Calculated properties

Crystal; Space group; Case; Theory; Result
orthorhombic RbBa2TaO5; No. 71; under biaxial strain of -0.8% in the (010) plane; hybrid DFT (HSE06); calculated band gap Eg 4.8 eV
hexagonal ZnMoN2; No. 194; -; DFT-PBEsol; formation energy -0.4 eV per atom